Simulation summary

α-cristobalite SiO2(101) with 4.9 single silanols per nm², surface O atom (bonded to Si, and to Hf of the adsorbate; 0.1 Å above the adsorbate-free surface's top heavy atom) beside the adsorbed product of the step O-H* + HfCp2Me2 → O-Hf(C5H5)2Me* + CH4, coverage 0.61 per nm²
functional: PBEsol ΔSCF on r²SCAN+rVV10 geometries
remark: its lab check passed, but had no case like this; the product may have lower forms
O 1s XPS binding energy referred to the vacuum level of the surface before adsorption and calibrated to a single measured peak: 536.62 eV
O 1s CLS relative to the substrate component: -1.32 eV

am-HfO2 with a surface OH concentration of 6.7 per nm², surface O atom (bonded to S of the adsorbate; accepting an H bond from O; 0.9 Å above the adsorbate-free surface's top heavy atom) beside reacted SOCl2 (split into ClO2S (with O from the slab, on Hf) and Cl (on Hf)), at a coverage of 0.84/nm²
functional: PBEsol ΔSCF on r²SCAN+rVV10 geometries
remark: its lab check passed, but had no case like this; one small patch, and a learned potential made the glass; other products may be lower
O 1s XPS binding energy referred to the vacuum level of the surface before adsorption and calibrated to a single measured peak: 536.37 eV
O 1s CLS relative to the substrate component: 1.86 eV